Relaxed structures from a DFT study of a Si dangling bond (backed by three Si) near the interface of SiO2 on Si(001)

They can include metastable forms and reference structures, such as a clean host or a free molecule. Learned potentials proposed many of the starting structures, and made any amorphous part.

A reaction's end (H8O87Si166), relaxed in r2SCAN:
261
Lattice="12.1738 0 0 0 12.1738 0 -0.3008 0.1299 29.8115" pbc="T T T"
O 0.935 8.358 0.037
O 6.02 6.087 0.105
Si 9.347 11.27 0.128
O 3.795 1.398 0.236
Si 2.454 8.955 0.398
Si 2.24 0.938 0.53
H 1.746 5.724 0.518
O 10.388 10.093 0.493
Si 4.534 5.541 0.6
Si 7.101 10.58 0.635
Si 5.276 1.927 0.709
Si 7.488 6.636 0.705
Si 11.704 7.7 0.679
Si 11.787 3.925 0.761
Si 9.473 3.275 0.965
O 9.866 0.308 1.052
Si 2.309 10.993 1.675
Si 3.509 7.32 1.797
Si 6.094 0.084 1.936
Si 1.075 2.461 1.918
Si 7.192 8.608 1.947
Si 10.88 9.457 1.948
Si 12.026 5.88 2.047
Si 4.807 3.747 2.074
Si 8.37 4.977 2.093
Si 9.621 1.386 2.264
Si 5.299 8.011 3.236
Si 0.502 10.436 3.168
Si 4.149 11.571 3.151
Si 2.884 3.159 3.298
Si 1.738 6.657 3.263
Si 6.597 4.299 3.447
Si 10.195 5.566 3.449
Si 9.016 9.111 3.357
Si 7.767 0.683 3.466
Si 11.559 1.811 3.455
Si 1.107 8.566 4.55
Si 3.519 1.24 4.558
Si 4.726 9.809 4.63
Si 10.849 3.688 4.726
Si 2.338 4.931 4.723
Si 5.957 6.198 4.665
Si 8.414 10.968 4.702
Si 12.11 12.133 4.724
Si 7.178 2.49 4.808
Si 9.614 7.367 4.798
Si 1.762 0.626 6.024
Si 5.301 1.846 6.031
Si 11.504 7.986 6.031
Si 2.908 9.169 5.983
Si 6.563 10.371 6.029
Si 9.037 3.077 6.102
Si 0.502 4.319 6.061
Si 4.168 5.542 6.053
Si 7.764 6.752 6.087
Si 10.246 11.573 6.056
Si 9.648 1.236 7.416
Si 1.124 2.467 7.38
Si 4.751 3.689 7.393
Si 8.404 4.915 7.429
Si 12.081 6.149 7.403
Si 3.539 7.367 7.393
Si 7.173 8.572 7.436
Si 10.862 9.771 7.429
Si 2.338 10.981 7.389
Si 5.957 12.205 7.389
Si 7.798 0.644 8.744
Si 11.476 1.869 8.756
Si 2.936 3.089 8.754
Si 6.576 4.282 8.771
Si 10.249 5.534 8.759
Si 1.73 6.739 8.763
Si 5.359 7.948 8.788
Si 9.023 9.158 8.783
Si 0.513 10.407 8.769
Si 4.149 11.584 8.762
Si -0.092 0.065 10.129
Si 3.542 1.257 10.106
Si 7.213 2.467 10.123
Si 10.88 3.705 10.116
Si 2.353 4.91 10.125
Si 5.965 6.102 10.147
Si 9.618 7.317 10.146
Si 1.103 8.562 10.107
Si 4.762 9.777 10.133
Si 8.415 11.007 10.114
Si 1.728 0.67 11.496
Si 5.375 1.853 11.458
Si 9.045 3.112 11.475
Si 0.549 4.287 11.484
Si 4.151 5.504 11.535
Si 7.797 6.688 11.519
Si 11.46 7.936 11.47
Si 2.928 9.147 11.459
Si 6.592 10.404 11.475
Si 10.241 11.636 11.466
Si 5.981 0.059 12.84
Si 9.667 1.308 12.831
Si -0.048 6.112 12.823
Si 7.172 8.557 12.801
Si 10.816 9.777 12.781
Si 2.315 10.971 12.784
Si 1.171 2.494 12.905
Si 4.794 3.646 12.861
Si 8.433 4.874 12.928
Si 3.516 7.357 12.869
Si 8.976 9.204 14.132
Si 0.484 10.332 14.106
Si 4.128 11.558 14.144
Si 7.818 0.757 14.17
Si 11.482 1.91 14.225
Si 10.344 5.517 14.199
Si 5.36 7.986 14.181
Si 3.039 3.019 14.296
Si 6.568 4.233 14.291
Si 1.722 6.705 14.265
Si 9.712 7.409 15.448
Si 8.361 11.075 15.445
Si -0.112 12.162 15.434
Si 5.971 6.171 15.504
Si 3.582 1.109 15.636
Si 2.5 4.899 15.611
Si 1.04 8.555 15.577
Si 4.764 9.79 15.567
Si 10.917 3.719 15.653
Si 7.147 2.403 15.76
Si 7.939 6.597 16.666
Si 10.267 11.448 16.738
Si 1.768 0.114 16.817
Si 2.821 9.363 16.837
Si 6.436 10.936 16.789
Si 8.886 3.563 16.909
Si 0.682 4.332 16.938
Si 11.239 8.472 16.904
Si 5.536 1.056 16.999
Si 4.3 5.582 17.029
O 8.287 5.073 17.156
O 10.718 9.966 17.275
O 2.311 10.832 17.34
O 0.399 5.798 17.593
H 4.787 4.36 17.738
H 10.018 0.161 17.906
O 7.847 7.637 17.921
O 1.262 0.785 18.212
O 1.047 3.374 18.213
O 3.063 8.435 18.183
O 6.892 10.176 18.188
O 9.234 3.109 18.447
O 11.338 7.852 18.413
Si 4.146 7.314 18.663
Si 11.719 6.352 18.846
Si 7.032 8.691 18.825
O 10.387 5.467 19
O 5.538 8.094 18.969
Si 1.598 2.111 19.056
Si 4.618 1.351 19.196
O 3.211 2.202 19.239
Si 9.689 4.149 19.615
O 4.335 12.023 19.789
O 3.734 6.723 20.142
O 5.645 2.132 20.18
O 0.447 6.333 20.166
O 7.841 8.823 20.214
O 0.815 1.987 20.468
O 10.786 3.414 20.509
O 8.43 4.645 20.469
H 2.154 10.987 20.578
O 6.103 5.739 20.812
Si 3.48 11.389 21.039
O 10.617 0.869 21.141
O 8.03 1.474 21.068
H 2.435 7.952 21.115
O 8.744 11.145 21.139
Si 11.562 2.194 21.195
Si 4.728 6.367 21.394
Si 6.574 2.022 21.498
Si 7.286 4.922 21.549
Si 8.147 9.697 21.541
Si 9.134 0.444 21.652
Si 0.57 6.913 21.665
O 4.244 10.112 21.675
O 1.747 8.01 21.787
O 6.735 3.508 22.118
O 11.351 7.612 22.073
O 3.357 0.356 22.184
O 5.078 7.714 22.205
O 4.022 5.24 22.307
O 6.755 9.822 22.34
O 9.23 9.014 22.507
O 5.888 1.048 22.609
O 0.816 5.622 22.612
Si 5.26 9.272 22.596
O 11.803 2.633 22.733
O 7.79 5.814 22.807
Si 4.364 1.12 23.187
O 3.944 2.673 23.152
O 10.004 4.561 23.21
Si 10.418 8.218 23.228
O 9.047 0.549 23.268
Si 3.922 4.22 23.56
Si 11.034 3.498 23.864
Si 8.989 5.632 23.879
O 9.759 7.028 24.118
Si 1.121 5.276 24.153
O 11.307 9.138 24.229
O 5.004 9.453 24.196
O 2.502 4.474 24.277
O 11.313 0.206 24.46
Si 9.873 0.925 24.598
O 5.118 4.512 24.622
O 4.277 0.425 24.653
O -0.05 4.311 24.739
O 10.137 2.51 24.77
O 1.73 11.955 24.939
O 1.179 6.657 24.975
O 4.884 7.059 25.066
O 8.465 5.081 25.298
Si 5.477 8.514 25.436
O 7.105 8.515 25.582
Si 0.257 12.135 25.59
Si 3.124 12.237 25.733
Si 5.021 5.629 25.792
Si 11.221 9.358 25.841
O 9.08 0.439 25.898
O 9.633 9.409 26.134
O -0.2 10.731 26.301
Si 1.179 7.355 26.429
O 2.311 8.507 26.445
O 0.361 1.307 26.526
O -0.254 8.104 26.62
Si 8.106 9.26 26.624
O 2.953 1.338 26.719
O 3.734 5.268 26.666
O 6.338 5.765 26.711
O 3.366 10.968 26.697
Si 7.788 5.062 26.757
O 7.489 10.745 26.833
O 4.855 8.93 26.881
O 7.456 3.551 27.203
Si 3.357 9.449 27.236
Si 8.293 12.102 27.19
Si 1.605 1.914 27.422
O 1.874 3.52 27.525
O 1.474 6.183 27.53
Si 2.575 4.974 27.736
O 7.267 1.035 27.75
O 8.77 5.845 27.797
O 8.167 8.443 28.017
Si 7.261 2.508 28.414
O 9.332 11.762 28.382
H 11.228 4.796 28.454
Si 8.749 7.147 28.81
O 2.996 9.357 28.817
O 1.285 1.225 28.857
O 11.821 4.234 28.964
O 5.858 2.596 29.233
O 3.344 5.087 29.161
H 6.012 10.489 29.204
O 10.284 7.421 29.325
O 8.512 2.795 29.389
H 1.188 6.141 29.698

A reaction's end (H8O87Si166), relaxed in HSE06:
261
Lattice="12.1738 0 0 0 12.1738 0 -0.3008 0.1299 29.8115" pbc="T T T"
O 0.968 8.329 0.042
O 5.979 6.088 0.139
Si 9.368 11.274 0.144
O 3.801 1.376 0.263
Si 2.461 8.955 0.43
O 10.429 10.122 0.517
Si 2.249 0.925 0.578
Si 5.282 1.915 0.719
Si 4.489 5.562 0.651
Si 7.463 6.635 0.708
Si 11.724 7.691 0.67
Si 7.128 10.58 0.664
Si 11.925 3.927 0.783
Si 9.571 3.302 0.921
O 9.878 0.331 1.041
Si 2.322 10.984 1.712
Si 3.519 7.345 1.844
Si 6.116 0.086 1.955
Si 1.117 2.442 1.991
Si 12.098 5.885 2.03
Si 7.204 8.604 1.966
Si 10.911 9.449 1.953
Si 4.824 3.742 2.08
Si 8.424 4.982 2.063
Si 9.67 1.416 2.249
Si 0.52 10.423 3.195
Si 4.175 11.565 3.17
Si 2.928 3.148 3.337
Si 1.769 6.653 3.286
Si 5.323 8.018 3.262
Si 6.646 4.293 3.423
Si 10.246 5.57 3.422
Si 9.042 9.104 3.357
Si 7.809 0.703 3.457
Si 11.587 1.788 3.482
Si 3.549 1.227 4.58
Si 1.13 8.557 4.568
Si 4.75 9.811 4.65
Si 10.877 3.688 4.714
Si 2.368 4.924 4.74
Si 5.993 6.186 4.655
Si 8.443 10.973 4.689
Si -0.046 12.114 4.749
Si 7.204 2.494 4.806
Si 9.651 7.357 4.788
Si 1.784 0.617 6.034
Si 5.333 1.841 6.035
Si 11.525 7.979 6.038
Si 2.931 9.164 5.993
Si 6.595 10.376 6.025
Si 9.064 3.081 6.093
Si 0.523 4.313 6.061
Si 4.205 5.536 6.052
Si 7.797 6.744 6.074
Si 10.261 11.562 6.065
Si 9.668 1.236 7.408
Si 1.143 2.462 7.378
Si 4.776 3.683 7.391
Si 8.427 4.911 7.423
Si -0.073 6.142 7.402
Si 3.568 7.36 7.39
Si 7.202 8.567 7.421
Si 10.878 9.762 7.433
Si 2.358 10.974 7.395
Si 5.986 12.202 7.389
Si 7.822 0.643 8.74
Si 11.493 1.864 8.749
Si 2.956 3.084 8.746
Si 6.599 4.277 8.764
Si 10.27 5.527 8.754
Si 1.753 6.731 8.754
Si 5.387 7.944 8.776
Si 9.041 9.148 8.78
Si 0.53 10.402 8.766
Si 4.172 11.58 8.756
Si -0.077 0.061 10.12
Si 3.56 1.252 10.095
Si 7.231 2.463 10.116
Si 10.895 3.698 10.108
Si 2.371 4.903 10.114
Si 5.985 6.097 10.135
Si 9.634 7.307 10.138
Si 1.121 8.553 10.094
Si 4.783 9.771 10.12
Si 8.433 11.002 10.102
Si 5.39 1.85 11.445
Si 2.946 9.141 11.44
Si 1.743 0.667 11.481
Si 9.06 3.107 11.464
Si 0.566 4.279 11.47
Si 4.167 5.498 11.518
Si 7.813 6.678 11.508
Si 11.476 7.929 11.455
Si 6.609 10.401 11.46
Si 10.256 11.631 11.454
Si 9.676 1.302 12.818
Si 4.803 3.641 12.845
Si -0.037 6.104 12.803
Si 3.529 7.35 12.847
Si 7.185 8.551 12.779
Si 10.829 9.77 12.76
Si 2.329 10.964 12.761
Si 5.995 12.228 12.823
Si 1.184 2.487 12.889
Si 8.441 4.864 12.916
Si 8.987 9.202 14.105
Si 0.498 10.323 14.079
Si 4.139 11.555 14.118
Si 7.825 0.752 14.156
Si 11.493 1.903 14.204
Si 10.354 5.51 14.177
Si 1.734 6.698 14.239
Si 5.371 7.98 14.153
Si 3.049 3.015 14.282
Si 6.573 4.224 14.275
Si 9.717 7.405 15.415
Si 8.37 11.068 15.424
Si -0.102 12.15 15.405
Si 5.973 6.166 15.479
Si 1.052 8.545 15.547
Si 4.772 9.786 15.531
Si 3.59 1.099 15.614
Si 10.921 3.712 15.628
Si 2.502 4.897 15.592
Si 7.142 2.391 15.744
Si 7.942 6.597 16.634
Si 10.282 11.433 16.709
Si 1.777 0.096 16.786
Si 2.835 9.352 16.804
Si 6.439 10.926 16.757
Si 8.883 3.56 16.874
Si 0.683 4.319 16.916
Si 11.249 8.458 16.866
Si 5.532 1.036 16.99
Si 4.305 5.573 17.003
O 8.292 5.071 17.107
O 10.737 9.953 17.235
O 2.327 10.819 17.303
O 0.395 5.766 17.599
H 4.792 4.347 17.701
H 10.04 0.14 17.881
O 7.848 7.631 17.891
O 3.083 8.421 18.143
O 1.266 0.759 18.181
O 1.06 3.34 18.168
O 6.879 10.157 18.152
O 9.212 3.112 18.416
O 11.336 7.835 18.372
Si 4.153 7.299 18.642
Si 11.7 6.341 18.828
Si 7.031 8.68 18.797
Si 1.591 2.083 19.025
O 10.364 5.464 18.983
O 5.546 8.069 18.951
Si 4.604 1.318 19.203
O 3.2 2.172 19.229
Si 9.662 4.147 19.585
O 4.311 12.006 19.821
O 3.729 6.72 20.123
O 5.629 2.098 20.186
O 0.401 6.335 20.164
O 7.836 8.827 20.186
O 0.784 1.968 20.423
O 8.408 4.637 20.447
O 10.756 3.398 20.469
H 2.126 10.996 20.626
O 6.083 5.732 20.803
O 10.59 0.864 21.134
O 7.998 1.449 21.095
H 2.412 7.953 21.065
O 8.729 11.133 21.145
Si 3.458 11.385 21.079
Si 11.537 2.186 21.156
Si 4.71 6.357 21.383
Si 6.547 2.011 21.512
Si 7.269 4.915 21.53
Si 8.12 9.685 21.525
Si 0.537 6.96 21.64
Si 9.117 0.429 21.657
O 1.709 8.062 21.711
O 4.209 10.103 21.716
O 6.718 3.505 22.1
O 11.326 7.661 22.052
O 3.348 0.351 22.226
O 5.047 7.696 22.208
O 4.008 5.23 22.298
O 6.722 9.803 22.309
O 9.183 9.002 22.507
O 5.859 1.073 22.647
O 0.8 5.699 22.617
Si 5.239 9.25 22.605
O 11.79 2.65 22.685
O 7.768 5.804 22.787
Si 4.337 1.136 23.225
O 3.901 2.684 23.177
O 9.958 4.544 23.198
Si 10.383 8.221 23.219
O 9.051 0.529 23.275
Si 3.885 4.235 23.566
Si 11.023 3.507 23.814
Si 8.953 5.624 23.872
Si 1.095 5.323 24.147
O 9.744 7.009 24.088
O 11.261 9.136 24.23
O 5.01 9.415 24.207
O 2.465 4.51 24.267
O 11.322 0.209 24.469
Si 9.879 0.912 24.593
O 4.247 0.462 24.701
O 10.163 2.5 24.744
O -0.078 4.335 24.696
O 5.051 4.525 24.654
O 1.158 6.672 25.012
O 1.713 11.975 24.979
O 4.804 7.054 25.16
O 8.416 5.09 25.287
Si 5.442 8.502 25.479
Si 0.238 12.128 25.62
O 7.064 8.499 25.654
Si 11.178 9.353 25.841
Si 3.096 12.27 25.78
O 9.104 0.47 25.916
Si 4.96 5.607 25.855
O 9.594 9.398 26.13
O -0.237 10.722 26.301
Si 1.137 7.365 26.468
O 2.27 8.513 26.521
O 0.327 1.283 26.583
H 10.485 3.083 26.637
O 11.878 8.11 26.625
O 6.299 5.732 26.725
Si 8.076 9.281 26.655
O 3.317 10.998 26.743
O 2.909 1.378 26.758
Si 7.778 5.081 26.768
O 3.698 5.21 26.762
O 7.482 10.781 26.804
O 4.817 8.975 26.899
H 11.191 4.341 27.086
O 7.455 3.58 27.245
Si 8.297 12.119 27.197
Si 3.324 9.476 27.277
O 10.531 3.705 27.367
Si 1.558 1.911 27.483
O 1.761 3.534 27.625
O 1.395 6.174 27.556
O 7.285 1.06 27.749
Si 2.499 4.987 27.809
O 8.701 5.963 27.76
O 8.163 8.538 28.084
Si 7.269 2.522 28.436
O 9.32 11.747 28.389
Si 8.725 7.199 28.824
O 1.269 1.212 28.914
O 3.007 9.387 28.862
O 5.855 2.578 29.24
H -0.051 4.336 29.235
H 6.043 10.497 29.232
O 3.175 5.176 29.27
O 8.494 2.782 29.438
O 10.256 7.447 29.361

A reaction's end (H8O87Si166), relaxed in HSE06:
261
Lattice="12.1738 0 0 0 12.1738 0 -0.3008 0.1299 29.8115" pbc="T T T"
O 0.961 8.317 0.047
O 5.968 6.085 0.135
Si 9.369 11.274 0.14
O 3.82 1.379 0.262
Si 2.455 8.947 0.416
O 10.436 10.137 0.535
Si 2.264 0.93 0.562
Si 4.477 5.559 0.649
Si 5.297 1.918 0.732
Si 7.452 6.632 0.699
Si 11.719 7.681 0.676
Si 7.127 10.578 0.66
Si 11.876 3.968 0.821
O 9.849 0.358 1.017
Si 9.53 3.311 0.974
Si 2.321 10.984 1.696
Si 3.512 7.344 1.842
Si 6.114 0.079 1.959
Si 1.113 2.449 1.961
Si 7.202 8.601 1.961
Si 10.913 9.445 1.961
Si 4.816 3.745 2.085
Si 8.391 4.998 2.091
Si 12.082 5.904 2.084
Si 9.642 1.406 2.257
Si 0.522 10.427 3.192
Si 4.168 11.564 3.166
Si 2.913 3.148 3.33
Si 1.77 6.666 3.304
Si 5.317 8.018 3.26
Si 6.621 4.298 3.443
Si 10.219 5.576 3.449
Si 9.037 9.102 3.359
Si 7.795 0.689 3.471
Si 11.577 1.798 3.463
Si 3.541 1.229 4.576
Si 1.128 8.569 4.578
Si 4.745 9.811 4.649
Si 10.865 3.686 4.718
Si 2.361 4.923 4.743
Si 5.977 6.193 4.668
Si 8.436 10.965 4.698
Si 12.123 12.125 4.739
Si 7.195 2.492 4.811
Si 9.635 7.367 4.806
Si 1.777 0.621 6.032
Si 5.322 1.841 6.037
Si 11.519 7.986 6.044
Si 2.928 9.17 6
Si 6.586 10.373 6.032
Si 9.055 3.079 6.098
Si 0.514 4.315 6.061
Si 4.192 5.538 6.062
Si 7.782 6.748 6.088
Si 10.259 11.566 6.062
Si 9.661 1.235 7.411
Si 1.136 2.464 7.379
Si 4.769 3.683 7.396
Si 8.419 4.911 7.427
Si 12.093 6.144 7.404
Si 3.557 7.362 7.397
Si 7.19 8.569 7.433
Si 10.874 9.769 7.436
Si 2.351 10.98 7.397
Si 5.977 12.203 7.392
Si 7.814 0.643 8.742
Si 2.948 3.085 8.749
Si 11.487 1.866 8.75
Si 6.592 4.277 8.768
Si 10.262 5.529 8.757
Si 1.743 6.733 8.759
Si 5.376 7.945 8.785
Si 9.034 9.153 8.783
Si 0.524 10.405 8.77
Si 4.165 11.583 8.76
Si -0.083 0.064 10.123
Si 3.553 1.254 10.099
Si 7.225 2.464 10.119
Si 10.889 3.7 10.11
Si 2.363 4.905 10.117
Si 5.978 6.097 10.14
Si 9.628 7.311 10.14
Si 1.113 8.556 10.098
Si 4.773 9.774 10.125
Si 8.427 11.004 10.107
Si 5.384 1.851 11.448
Si 2.937 9.143 11.445
Si 1.737 0.669 11.485
Si 9.055 3.108 11.466
Si 0.559 4.281 11.473
Si 4.16 5.499 11.522
Si 7.807 6.681 11.51
Si 11.469 7.931 11.459
Si 6.601 10.402 11.463
Si 10.25 11.634 11.457
Si 5.989 0.055 12.826
Si 9.672 1.304 12.82
Si 4.798 3.642 12.848
Si -0.043 6.106 12.806
Si 3.522 7.352 12.85
Si 7.179 8.553 12.782
Si 10.824 9.773 12.763
Si 2.321 10.966 12.765
Si 1.177 2.489 12.893
Si 8.437 4.866 12.918
Si 8.981 9.204 14.107
Si 0.491 10.325 14.084
Si 4.133 11.556 14.119
Si 7.821 0.754 14.157
Si 11.487 1.905 14.209
Si 10.348 5.511 14.18
Si 1.728 6.699 14.242
Si 5.365 7.981 14.155
Si 3.043 3.015 14.283
Si 6.568 4.226 14.276
Si 9.712 7.407 15.417
Si 8.365 11.07 15.425
Si -0.107 12.153 15.411
Si 5.968 6.168 15.479
Si 4.766 9.787 15.533
Si 3.585 1.099 15.614
Si 10.916 3.714 15.633
Si 2.498 4.898 15.593
Si 1.046 8.546 15.55
Si 7.139 2.394 15.743
Si 7.936 6.599 16.633
Si 10.276 11.434 16.713
Si 1.774 0.097 16.791
Si 2.83 9.351 16.808
Si 6.433 10.929 16.756
Si 8.877 3.563 16.878
Si 0.681 4.32 16.919
Si 11.243 8.459 16.87
Si 5.529 1.04 16.985
Si 4.301 5.573 17.004
O 8.285 5.074 17.108
O 10.73 9.953 17.238
O 2.322 10.818 17.306
O 0.395 5.77 17.598
H 4.789 4.346 17.7
H 10.032 0.139 17.886
O 7.843 7.636 17.888
O 3.077 8.418 18.145
O 1.27 0.762 18.186
O 1.06 3.342 18.169
O 6.872 10.161 18.151
O 9.202 3.115 18.42
O 11.332 7.835 18.375
Si 4.149 7.298 18.644
Si 11.699 6.341 18.829
Si 7.026 8.683 18.795
O 5.541 8.072 18.948
Si 1.595 2.088 19.029
O 10.366 5.461 18.979
Si 4.608 1.325 19.196
O 3.205 2.179 19.228
Si 9.664 4.146 19.589
O 4.316 12.011 19.809
O 3.733 6.714 20.126
O 5.643 2.102 20.173
O 0.401 6.333 20.163
O 7.831 8.831 20.182
O 0.79 1.971 20.428
O 10.759 3.393 20.465
O 8.417 4.644 20.457
H 2.134 10.994 20.617
O 6.094 5.743 20.809
O 10.598 0.862 21.138
O 8.013 1.461 21.099
H 2.415 7.938 21.072
O 8.722 11.14 21.131
Si 3.464 11.392 21.069
Si 11.542 2.187 21.161
Si 4.716 6.36 21.387
Si 6.557 2.017 21.502
Si 7.275 4.92 21.537
Si 8.125 9.69 21.519
Si 0.544 6.939 21.647
Si 9.123 0.429 21.658
O 1.716 8.042 21.722
O 4.223 10.118 21.712
O 6.717 3.51 22.096
O 11.336 7.639 22.071
O 3.349 0.368 22.206
O 5.045 7.705 22.205
O 4.023 5.23 22.305
O 6.733 9.799 22.316
O 9.203 9.01 22.485
O 5.864 1.075 22.63
O 0.812 5.665 22.606
Si 5.243 9.257 22.603
O 11.792 2.655 22.687
O 7.773 5.801 22.801
Si 4.344 1.138 23.211
O 3.909 2.686 23.192
O 9.988 4.576 23.198
Si 10.39 8.229 23.219
O 9.056 0.507 23.275
Si 3.899 4.238 23.577
Si 11.025 3.51 23.821
Si 8.969 5.635 23.875
Si 1.099 5.312 24.146
O 9.731 7.035 24.099
O 11.262 9.156 24.224
O 5.006 9.422 24.204
O 2.485 4.527 24.286
O 11.332 0.24 24.47
Si 9.878 0.924 24.591
O 4.268 0.436 24.674
O 10.127 2.514 24.717
O -0.062 4.318 24.704
O 5.071 4.526 24.66
O 1.139 6.686 24.975
O 1.73 11.969 24.968
O 4.82 7.054 25.146
O 8.449 5.089 25.296
Si 5.449 8.505 25.469
O 7.072 8.514 25.629
Si 0.256 12.142 25.609
Si 11.188 9.37 25.835
Si 3.121 12.252 25.759
O 9.103 0.458 25.909
Si 4.976 5.615 25.855
O 9.604 9.414 26.133
O -0.229 10.741 26.294
Si 1.149 7.379 26.432
O 2.279 8.535 26.464
O 0.37 1.297 26.569
O 11.893 8.128 26.614
Si 8.085 9.274 26.645
O 2.961 1.36 26.738
O 6.321 5.758 26.721
O 3.343 10.99 26.732
Si 7.778 5.079 26.759
O 3.742 5.213 26.787
O 7.489 10.77 26.831
O 4.826 8.96 26.897
H 10.66 3.059 27.054
O 7.46 3.57 27.224
Si 8.314 12.11 27.199
Si 3.33 9.466 27.257
Si 1.617 1.911 27.454
O 1.454 6.208 27.513
O 1.819 3.527 27.565
H 10.237 3.083 27.668
O 7.319 1.059 27.776
Si 2.508 4.996 27.8
O 8.743 5.887 27.783
O 8.165 8.477 28.046
Si 7.289 2.53 28.439
H 11.553 4.134 28.367
O 9.343 11.735 28.386
Si 8.732 7.161 28.818
O 2.991 9.366 28.839
O 1.305 1.229 28.891
O -0.197 4.565 29.111
H 6.038 10.495 29.23
O 5.893 2.585 29.267
O 3.162 5.167 29.275
O 8.543 2.852 29.401
O 10.246 7.443 29.374
